First-principles data

crystal & space group & functional & result \\
\hline
Ti7Ta8PtC16 & P-1 & r2SCAN & shear modulus G 201 GPa; Young's modulus E 490 GPa \\
α-MoSi2 & I4/mmm & derived from r2SCAN, and from the RPA on the lowest face (on RPBE's orbitals, with r2SCAN's relaxation) & Rice–Thomson ratio μb/γ (b = atomic spacing, γ = RPA surface energy) 18.1 \\
CuIn3 & P2_1/m & r2SCAN & mean atomic volume 21.6 A^3/atom \\
Sr3Pd4P4 & Immm & r2SCAN & bulk modulus B_0 93 GPa \\